{"compound": "NiAs-type BaO", "space_group": "P63/mmc", "system": "+2.4% uniaxial strain along [1-100]", "method": "DFT-r2SCAN", "⟨ε_⊥⟩ [%]": -0.730}
{"compound": "AsGa4PSb2", "space_group": "Pmm2, orthorhombic", "system": "+1.5% [010] uniaxial strain", "method": "DFT-HSE06", "remark": "without LO-TO splitting", "highest Γ-point phonon frequency [cm-1]": 328}
{"compound": "chalcopyrite GeSb2Zn", "method": "DFT-r2SCAN", "lowest zone-center optical phonon frequency (negative if imaginary) [cm-1]": 54.83}
{"compound": "AlLaSi", "space_group": "P-6m2, hexagonal", "method": "DFT-r2SCAN", "remark": "doubtful", "average electron speed at the Fermi level [10⁵ m/s]": 4.507}
{"compound": "Co4Nb3Zn", "space_group": "R-3m, rhombohedral", "method": "DFT-PBEsol", "mean atomic volume [A^3/atom]": 13.4}
{"compound": "VAu5", "space_group": "Amm2", "method": "DFT-HSE06", "remark": "doubtful", "mean atomic volume [A^3/atom]": 17.5}
{"compound": "GaLu2", "space_group": "I4/mmm, tetragonal", "method": "SCAN", "ΔH_f [eV per atom]": -0.43}
{"compound": "In4Ga3N7", "space_group": "R3m", "method": "PET-OMAD-S (machine-learned potential)", "elastic stiffness coefficient c44 [GPa]": 53.02, "Voigt-Reuss-Hill Poisson ratio ν_VRH": 0.309, "empirically estimated Vickers hardness [GPa]": 9.635, "isotropic aggregate V_P [km/s]": 5.905, "v_t (polycrystal) [km/s]": 3.104, "Θ_D (elastic) [K]": 431.6}
{"compound": "nickel monoboride", "space_group": "Cmcm, orthorhombic", "method": "DFT-HSE06", "computed band-gap energy [eV]": 0.00, "experiment": "band gap = 0 eV (metallic, no gap)"}
{"compound": "A-type lanthanum(III) oxide", "method": "WC", "computed lowest direct bandgap [eV]": 3.866, "experiment": "La2O3 (C-form, Ia-3): optical gap = 5.6 eV (film, onset of strong absorption, UV absorption edge)"}
{"compound": "BaSrNi2Ru2Ge4", "space_group": "C222", "system": "on the lattice of BaCaNi2Ru2Ge4", "method": "optB88-vdW", "density of states N(E) averaged over approximately E_F ± 0.2 eV [states/eV per atom]": 0.420}
{"compound": "HfK2O6Ta", "space_group": "Fm-3m, cubic", "method": "MS2", "ΔH_f [eV per atom]": -2.73}
{"compound": "Li3NaSe4Zr", "space_group": "P-43m, cubic", "method": "r2SCAN0", "computed band-gap energy [eV]": 4.62}
{"compound": "AsBa4BiO8", "space_group": "Cmmm, orthorhombic", "system": "-1.5% [100] uniaxial strain", "method": "r2SCAN+D3(BJ)+SOC", "computed lowest direct bandgap [eV]": 2.287}
{"compound": "potassium lanthanum sulfide", "space_group": "R-3m, rhombohedral", "system": "uniaxially strained by +3% along [1-100], zero transverse strain", "method": "DFT-PBEsol", "strain-induced change in total energy [meV atom⁻¹]": 6.433, "axial stress under uniaxial loading (tensile positive) [GPa]": 2.392}
{"compound": "AgGaHf4", "space_group": "I422, tetragonal", "method": "AM05", "density of states N(E) averaged over approximately E_F ± 0.2 eV [states/eV per atom]": 1.047}
{"compound": "AgAuBaF6", "space_group": "C2, monoclinic", "method": "HSE03", "remark": "doubtful: this method may have relaxed the cell to another structure than the given one; without LO-TO splitting", "highest Γ-point phonon frequency [cm-1]": 625}
{"compound": "GeIr3Sr2", "space_group": "R-3m, rhombohedral", "method": "DFT-PBEsol", "ΔH_f [eV per atom]": -0.35}
{"compound": "K2LiNaS2", "space_group": "P-4m2, tetragonal", "method": "PET-OMat-S (machine-learned potential)", "mean atomic volume [A^3/atom]": 24.5}
{"compound": "BaRh2Zn", "space_group": "C2/m, monoclinic", "method": "DFT-HSE06", "computed band-gap energy [eV]": 0.00}
{"compound": "strontium oxyorthosilicate", "space_group": "P-43m, cubic", "method": "DFT-r2SCAN", "remark": "doubtful", "harmonic average of the effective mass of holes over crystal directions [m₀]": 1.385}
{"compound": "HfRuRhGa", "space_group": "F-43m", "system": "+4.5% biaxial strain in the (001) plane", "method": "PET-OMat-S (machine-learned potential)", "lowest zone-center optical phonon frequency (negative if imaginary) [cm-1]": 134.9}
{"compound": "CGeSi6", "space_group": "R3m, rhombohedral", "system": "at 15 gigapascals", "method": "DFT-HSE06", "mean atomic volume [A^3/atom]": 16.1}
{"compound": "TaPt6Sn", "space_group": "P4/mmm", "method": "BEEF-vdW", "computed band-gap energy [eV]": 0.00}